Ga$_{3}$AlAs$_{4}$ (No. 25) by HSE06@PBE → theoretical largest E$_{g}$ near the Fermi energy 1.476 eV, theoretical occupied-unoccupied gap 1.476 eV; vs measured: Ga0.75Al0.25As (alloy, F-43m): band gap = 1.81 eV (film, 300 K, direct, reflectivity)
ZrCl$_{2}$I$_{2}$ (No. 13), sulfur atom occupying a chlorine lattice site, site fraction 1/12 by r2SCAN+D3(BJ) → theoretical largest E$_{g}$ near the Fermi energy 1.408 eV, theoretical occupied-unoccupied gap 0.752 eV